We ran r2SCAN on MoRu4Al3 intermetallic [No. 123] and found that its basal-plane ρe-ph at 300 K is 9.736 μΩ·cm, its phonon-limited resistivity along the c axis at 300 K is 14.50 μΩ·cm, its EPC constant λ is 0.194 and its 300 K electron mean free path is 17.80 nm.
We ran HSE06 on Al2GaAs2Sb [No. 119] and found that its theoretical energy band gap is 1.75 eV.